{"compound": "bare Ru(0001)", "system": "reaction [C2H3N3]* + Ru(tmm)(CO)3 → [C2H3N3]Ru(tmm)(CO)2* + CO (Ru(tmm)(CO)3 = tricarbonyl(trimethylenemethane)ruthenium) at a full inhibitor layer of 1,2,4-triazole (bound by triazole → C2H3N3*; 3.8 per nm²), 1.57 nm² cell", "method": "optB88-vdW//r2SCAN+rVV10", "remark": "not checked against measurements; from a constrained structure, not a true saddle", "E_TS − E(separated reactants) [eV]": 0.92, "ΔE‡ (from the adsorbed state) [eV]": 1.70}